Computed values

| Compound | Symmetry | System | Method | Remark | Result |
|---|---|---|---|---|---|
| cubic molybdenum | Im-3m | free-standing 0.67 nm thick (110) film, 3 atomic layers, with 7.1 Cl atoms/nm² adsorbed in an ordered layer on the top face, 300 K, current along [001] | PBEsol on rescaled r2SCAN geometries | not checked against measurements; the adsorbed atoms are so close that they probably repel and overlap | ballistic conductance per width G/W at -0.2 eV relative to the Fermi level 10.2 G₀/nm; ballistic conductance per width G/W at -0.1 eV relative to the Fermi level 9.74 G₀/nm; ballistic conductance per width G/W at +0.1 eV relative to the Fermi level 9.23 G₀/nm; ballistic conductance per width G/W at +0.2 eV relative to the Fermi level 9.52 G₀/nm |
| elementary step HCOO* + * → HCO* + O* on Ir(111) | - | - | RPBE//rev-vdW-DF2 | not checked against measurements | reaction energy relative to isolated adsorbed species, without coadsorbate interactions 0.61 eV |
| zinc-blende InP | F-43m | Co on In's site, charge -1, 3 unpaired electrons, no free-carrier scattering, 1e20 defects/cm³ | r2SCAN + T-matrix and Boltzmann transport | this method missed its lab check on dopants that give free carriers; the defect's scattering is probably a little low; leaves out scattering by the defect's spin or reorientation | mode-averaged phonon-defect scattering rate at ν = 0.5 THz 0.022 ns⁻¹; mode-averaged phonon-defect scattering rate at ν = 1 THz 0.53 ns⁻¹; mode-averaged phonon-defect scattering rate at ν = 1.5 THz 4.9 ns⁻¹; mode-averaged phonon-defect scattering rate at ν = 2 THz 28 ns⁻¹; mode-averaged phonon-defect scattering rate at ν = 3 THz 87 ns⁻¹ |
| 4H-silicon carbide | - | complex formed by a silicon-site vacancy and oxygen substituting for carbon (V_Si–O_C), 4H polytype, charge 0, spin 1, on the hexagonal site of C and the quasi-cubic site of Si, about Cs symmetry, nucleus: Si with 4 C at 1.84 to 1.90 Å, 1.84 Å from the atom with the most spin, mean of 2 alike | PBEsol on HSE06 geometries | the isotropic part lacks core polarization | isotropic part of the ²⁹Si hyperfine tensor 8.42 MHz; anisotropic HF interaction constant b for ²⁹Si (defined by A∥ = a + 2b) -0.71 MHz |
| gas-phase DI channel e⁻ + IrH2F2 → 2e⁻ + IrHF2⁺ + H | - | - | B2GP-PLYP-D3(BJ)//ωB97X-D3(BJ) | not checked against measurements | reaction threshold energy from thermochemistry at 0 K 12.92 eV |
| Co atom at the [1-100]-axis symmetric tilt grain boundary on the (11-24) plane of hcp Ru | - | substituting for Ru 2.6 Å from the boundary plane, one solute atom per 0.65 nm² | r²SCAN | this method missed its lab check | segregation energy ΔE_seg from a bulk Ru substitutional site (negative if bound) -0.05 eV |
| ZrO2 | P42/nmc | Ag on Zr's site | HSE06 | - | maximum stable charge state, q_max 1 e; q_min (lowest stable charge state) -3 e |
| InGaZnO4 (amorphous, low density, 4.75 g/cm³) | - | O atom (bonded to 1 In and 3 Zn at 1.95 to 2.06 Å), defect-free, quenched sample 3 | LAK on r2SCAN geometries | such values missed their lab check; a learned potential made the glass | oxygen-17 quadrupolar coupling C_Q -2.33 MHz |
| cubic Sc2Ni | Fd-3m | r2SCAN structure | PBEsol + Boltzmann transport with a constant mean free path | the same calculation in r2SCAN missed its lab check | ordinary low-field Hall coefficient R_H at 295 K (negative for electrons) 4.04 ×10⁻¹⁰ m³/C |
| amorphous oxide with a metal composition of In:Ga:Zn = 1:1:4 | - | O atom (bonded to 2 In and 2 Zn; 3.75 Å from the defect) at interstitial H (charge -1; as a hydroxyl; nearest metals Zn at 2.5 Å, In at 2.5 Å, Zn at 2.6 Å, Zn at 2.6 Å and In at 2.7 Å) | r²SCAN | not checked against measurements; a learned potential made the glass; it may ionize in a larger cell; metals trap two of the electrons, and in HSE06 such forms are almost never as stable as charge +1; includes a lasting rearrangement of the glass; without the cell's charged background, about 0.2 eV higher per unit of positive charge; with the core hole its sign may differ | O 1s XPS binding energy shift (initial-state approximation) referenced to the mean of all O sites in the defect-free film 0.33 eV; initial-state O 1s core-level binding energy shift relative to the same atom in the defect-free structure 0.69 eV |
| a-Si3N4 with an areal density of 4.3 per nm² for NH2 and 4.3 per nm² for NH | - | tricarbonyl(trimethylenemethane)ruthenium adsorbed on a full inhibitor layer of butylamine (bound by BuNH2 → C4H11N*; 1.7 per nm²), 1.16 nm² cell | r2SCAN+rVV10 | not checked against measurements; one patch of a glass that a learned potential made; the reference layer relaxed to a lower form; the slab has a lower form | molecular ΔE_ads (negative for binding) -0.78 eV |
| MoSi2 (C11b), (114)[1-10] symmetric tilt GB, Sb on Si site | - | substituting for Si 1.6 Å from the boundary plane, one solute atom per 0.81 nm² | r²SCAN | not checked against measurements | solute segregation energy, referenced to a substitutional site in bulk MoSi2 (negative values favour segregation) -0.06 eV |
| pristine Co(0001) | - | reaction [C6H5N]H* + Hf(NMe2)4 → [C6H5N]Hf(NMe2)3* + HNMe2 (Hf(NMe2)4 = tetrakis(dimethylamido)hafnium) at a full inhibitor layer of aniline (bound by aniline → C6H6N* + ½ H2; 2.0 per nm²), less one molecule per cell,, 1.47 nm² cell, gas at 10 Pa | transition-state theory on rev-vdW-DF2//r2SCAN+rVV10 | not checked against measurements; with estimated vibrations | log10 of net reaction events per site per second at 150 °C, disregarding competing reactions -1.2; log10 of net reaction events per site per second at 250 °C, disregarding competing reactions -2.0; log10 of net reaction events per site per second at 350 °C, disregarding competing reactions -2.5 |
| epsilon-Cu3Sn | Pmmn | (110) top surface, current along [001], single crystal with fully diffuse surfaces, with the a axis shorter than b | r2SCAN + a Boltzmann size-effect model | not checked against measurements; its bulk resistivity comes from a calculation that missed its lab check | film resistivity ρ at t = 5 nm, T = 295 K 16.9 μΩ cm; film resistivity ρ at t = 10 nm, T = 295 K 12.1 μΩ cm; film resistivity ρ at t = 20 nm, T = 295 K 9.48 μΩ cm |
| an N dangling bond (backed by two Si) near the interface of Si2N2O on Si(001) | - | 0.9 Å into the amorphous Si2N2O from interface 1, total charge -1, reaction: N-H + H in a bond of the channel → bare N + H2 | HSE06 | one path at one site in one model; the bonds that change differ from those named; not checked against measurements | forward energy barrier 1.56 eV; activation energy for the reverse reaction, E_a,r 0.83 eV; energy change of the reaction (products minus reactants) 0.72 eV |
| NH2/NH-terminated TiN(111), NH filling the next N layer | - | coverage 1.08 per nm², reacted: NH3 (with H from the surface, unbound) | rev-vdW-DF2 | not checked against measurements; an idealized termination; other products may be lower | reactive chemisorption energy, gas-phase reference (negative = exothermic) -2.35 eV |